- InGaZnO4 in the amorphous state, O atom (neighbours Ga at 1.84 Å (which has 3 O), Zn at 1.95 Å (4 O), Zn at 2.09 Å (4 O), In at 2.56 Å (6 O); 3.19 Å from the defect) at an O vacancy (charge +1; the missing O was bonded to 1 Ga and 2 Zn; nearest metals Ga at 1.7 Å, Zn at 2.1 Å, Zn at 2.4 Å, Ga at 3.2 Å and Ga at 3.4 Å): r2SCAN (remark: a learned potential made the glass; it may ionize in a larger cell; this form is never the stable one in HSE06) l = 0 component of the spin population in the atom's PAW augmentation sphere 0.006 electrons, p-projected spin density integrated over the atomic PAW sphere 0.051 electrons